Computed values

crystal, symmetry, case, theory, result, lab value
LiNbO3-type lithium tantalate, -, -, SCAN, computed largest gap near EF 4.196 eV; computed energy separation between the highest filled and lowest empty states 4.196 eV, band gap = 4.8 eV
ordered AlSe0.75S0.25, P3m1, -, vdW-DF-cx, computed largest gap near EF 1.166 eV; computed energy separation between the highest filled and lowest empty states 1.166 eV, -
InAlAsSb, R3m, "Ga substituting for Al, 1 in 7", WC, N(E) within ~0.4 eV of EF 0.066 states/eV per atom, -
CdZnGa4O8, F-43m, "neutral Cd-on-Ga antisite, 28-atom cell", GGA-PBEsol, average displacement of first-nearest-neighbor atoms away from the defect site 0.185 angstrom; displacement d_max of the most displaced host atom 0.232 angstrom, -